DFT results

Calculations on Sr substituting for Rb in cubic perovskite RbMgF3 [Pm-3m] (12.5% Sr) with PBEsol (remark: doubtful) yield a net spin magnetic moment per cell of 0.330 μB and a highest spin moment of any atom of 0.004 μB.
Calculations on the (100) surface plane of tetragonal cesium bifluoride (9.2 Å film) with PBEsol yield a surface energy of 0.16 J/m2.
Calculations on the (100) surface plane of magnesium metagermanate [C2/m] (18.5 Å film) with MACE-MPA-0 (machine-learned potential) yield a surface energy of 0.28 J/m2.
With PBEsol, we obtain for ordered Cs1.5Rb0.5Se3 [Cm] a volume of 35.2 Å3/atom.
Calculations on the point defect V_I× in CsCl-type cesium iodide (32-atom cell) with PBE yield a net spin magnetic moment per cell of 0.931 μB and a highest spin moment of any atom of 0.007 μB.
With r2SCAN, we obtain for the (110) surface plane of La-Co compound La2Co3 [Cmce] (6.4 Å film) (remark: doubtful: it includes the strain energy of another functional's geometry) a surface energy of 1.15 J/m2.
Calculations on a film, in (0001) orientation, of lead (about 12 Å thick, with Cd for the outermost Pb) with PBEsol yield a workfunction of 3.80 eV.
With r2SCAN, we obtain for the point defect V_B× in a sheet of boron nitride (32-atom cell) a thickness t measured between outermost atomic centres of 0.000 Å, a mean radial displacement of the defect's first coordination shell (positive outward) of 0.070 Å and a displacement d_max of the most displaced host atom of 0.070 Å.
With PBE0@PBE, we obtain for the (110) surface plane of LaSO [Cmce] (5.4 Å film) an ionization potential of 5.09 eV.
With revPBE+D3(BJ), we obtain for ordered Ca5Zn0.5Cd0.5O6 [C2/m] an electron band mass of 0.44 m_e.
With PBEsol+U, we obtain for ordered Mg0.25Cd0.5Zn0.25Te [I-4] a hole effective mass (harmonic mean over directions) of 0.231 m_e.
With EAM (force field), we obtain for Mg3Ag [Immm] (remark: doubtful: it relaxed to a cell whose proportions differ from the given one's by over 8%) a highest Γ-point phonon frequency of the simulation cell of 307.4 cm⁻¹ and a ΔE_mix vs. P63/mmc Mg and P63/mmc Ag of 116.7 meV/atom.
Calculations on the (010) surface plane of lithium indium diselenide [Pna2_1] (4.2 Å film) with PBEsol+D3(BJ) yield an ionization potential of 6.17 eV.
With HSE06, we obtain for the (010) surface plane of GeSi2N4 [P2_1/m] (4.4 Å film) a calculated band-gap energy of 1.75 eV.
Calculations on the (10-10) surface of wurtzite MgS [P63mc] (10.5 Å film) with WC yield a calculated band-gap energy of 3.10 eV.
With PBE, we obtain for the cesium lead tin oxide Cs2Pb2Sn2O7 [P-3] a calculated band-gap energy of 2.95 eV.